Ir2La2Zn [No. 15] by r2SCAN meta-GGA => mean Bader basin volume (La) 21.7 Å³, mean Bader basin volume (Ir) 25.2 Å³, mean Bader basin volume (Zn) 17.3 Å³
Ag3HfSc3Se8 [No. 166] by r2SCAN meta-GGA => electron density of states mass 1.6 m_e, effective density of conduction states at 300 K 5e+19 per cm³, distance to the next conduction band 0.00 eV, hole mass 0.38 m_e, hole density of states mass 0.76 m_e, effective density of valence states at 300 K 1.7e+19 per cm³
YMo2Si2C [P4/mmm] by r2SCAN meta-GGA => states at the Fermi level 0.46 per eV per atom
Cl6KPb2Tl [No. 146] by r2SCAN+rVV10 => mean Bader basin volume (K) 21.9 Å³, mean Bader basin volume (Tl) 34.8 Å³, mean Bader basin volume (Pb) 24.9 Å³, mean Bader basin volume (Cl) 34.8 Å³
Yb2In3Ga [P3m1] by r2SCAN meta-GGA => resistivity times mean free path along worst axis 72.0 ×10⁻¹⁶ Ω m²
Fe2Hf3 [No. 123] by r2SCAN meta-GGA (remark: metallic, and in good metals electrons carry most of the heat) => bulk over shear modulus 1.98, longitudinal sound speed 4.20 km/s, transverse sound speed 2.31 km/s, mean sound speed 2.57 km/s, Debye temperature 299 K, minimum lattice thermal conductivity 0.75 W/(m K)
AgRh(SO4)2 [C2/m] by HSE06 hybrid DFT => computed band gap 3.08 eV
C20H14F2 [No. 14] by r2SCAN+rVV10 shifted to the HSE06 gap => onset of direct absorption at 1 per μm 3.19 eV, computed onset above band gap 0.07 eV, onset of direct absorption at 10 per μm 3.37 eV, direct absorption at 589 nm 0.00 per μm, efficiency of an ideal solar cell 0.5 μm thick by direct absorption 2.8 %
Ag2GaInY4 [No. 166] by r2SCAN meta-GGA => nearest neighbours (Y–Ga) 3.05 Å, nearest neighbours (Y–Ag) 3.10 Å, nearest neighbours (Y–In) 3.20 Å
BiCuO6Sr2 [No. 12] by r2SCAN meta-GGA => nearest neighbours (Cu–O) 1.83 Å, nearest neighbours (Bi–O) 2.05 Å, nearest neighbours (Sr–O) 2.45 Å
Cu5FePd4 [No. 123] by r2SCAN meta-GGA => nearest neighbours (Fe–Cu) 2.50 Å, nearest neighbours (Pd–Cu) 2.56 Å
CaIO6Rh [No. 163] by r2SCAN meta-GGA => nearest neighbours (I–O) 1.91 Å, nearest neighbours (Rh–O) 2.02 Å, nearest neighbours (Ca–O) 2.37 Å